Simulation summary

| crystal | space group | theory | Fröhlich-model mass m* of valence-band holes [m0] | Frohlich mass (electron) [m0] |
|---|---|---|---|---|
| Zn2TeSe | P-4m2 | DFT (r2SCAN) | 0.45 | 0.13 |
| beta-Lu₂Si₂O₇ | - | DFT (r2SCAN) | 3.7 | 0.48 |
| CoSb2-type RhP₂ | - | DFT (r2SCAN) | 0.41 | 1.8 |
| bulk Janus 3R-MoSeS | - | DFT (r2SCAN) | 0.82 | 0.67 |
| huntite-type YAl₃(BO₃)₄ | - | DFT (r2SCAN) | 20 | 4.1 |
| monoclinic ZrO₂ | P2₁/c | DFT (r2SCAN) | 3.2 | 2.2 |
| chalcopyrite CuBSe₂ | I4̄2d | DFT (r2SCAN) | 0.49 | 0.44 |
| rutile SnO₂ | P4₂/mnm | DFT (r2SCAN) | 1.5 | 0.22 |
| BaSrZnP2 | Cmc21 | DFT (r2SCAN) | 0.48 | 0.43 |
| Lu₆WO₁₂ | R3̄ | DFT (r2SCAN) | 4.4 | 6.7 |
| perovskite YGaO3 | Pnma | DFT (r2SCAN) | 3.1 | 0.48 |
| ordered Mg₀.₅Cd₀.₅O | R3̄m | DFT (r2SCAN) | 1.9 | 0.26 |
| Y₃CuGeS₇ | P6₃ | DFT (r2SCAN) | 1.1 | 0.74 |
| chalcopyrite CuGaS2 | I-42d | DFT (r2SCAN) | 0.72 | 0.18 |
| alpha-BaCu₂Se₂ | - | DFT (r2SCAN) | 0.62 | 0.23 |
| wurtzite MgSe | P63mc | DFT (r2SCAN) | 1.2 | 0.22 |